Simulation summary

Formula & Space group & System & Theory & Remark & Surface formation energy [J/m²] \\
\hline
Zr₅Se & C2/m & (101̄) surface & r²SCAN & - & 1.24 \\
NbZrO₄F & Cc & (100) surface & r²SCAN & may be polar & 1.47 \\
Sn₆FeLa₁₇O₃₆ & P1 & (11̄0) surface & r²SCAN & may be polar & 0.77 \\
Ni₂Zr₃Ge₃ & Cmcm & (001) surface, spin polarisation off & r²SCAN & - & 1.80 \\